## compacted amorphous SiO2, one triplet O2 molecule, bottleneck of the migration path in one cell (ring of 10 Si, 10 O), centred 1.98 Å from the nearest unperturbed host atom, with a shortest contact of 2.37 Å between O and O
r2SCAN on r2SCAN+rVV10 geometries results
remark: not checked against measurements; the glass is a bond-switching model; the search can miss sites where the gas takes an electron or reacts
permeation barrier (highest point on the lowest-barrier path through the glass, relative to the free gas): 1.84 eV
diffusion activation energy E_D (maximum along the most favourable pathway through the glass, measured from the most stable site): 1.72 eV